Crystal; Case; Method; Result
second activated complex formed as HF acts with H3O⁺ to break the Sc–N bond of Sc(OH)2(H2O)-NHSc(OH)2(H2O) (a cluster mimicking ScN) in aqueous solution; "3 further explicit waters, etchant at 1 mol/L, its parts already together, a path on which the metal first binds the new group; at this point: Sc-N breaks and H transfer"; B3LYP-D4/C-PCM; "d(Sc–N) for the bond to the leaving group 2.711 Å; imaginary frequency magnitude 843 cm^-1"
protonolysis reaction Sc(NH2)Br2(g) + NH3(g) → Sc(NH2)2Br(g) + HBr(g); -; ωB97X-D3(BJ); "new Sc–N bond length in the first product 1.97 Å; BO_Mayer(Sc–N) of the new bond in product 1 1.06; Hirshfeld charge q(Sc) in the first product 0.71 e; length of the new hydrogen–bromine bond in the second reaction product 1.42 Å; Mayer bond order of the second product's new hydrogen–bromine bond 0.99"